DFT results

With r2SCAN, we obtain for monoclinic ZrVO4 (P2/c, No. 13) a strength per volume of all the infrared lines of 138.14 km/mol per Å³.